Computed values

MoC(10-10)/Be(0001) interface by r²SCAN+rVV10 -> work of separation 4.57 J/m², shortest distance across 1.72 Å, contact potential -0.0790 eV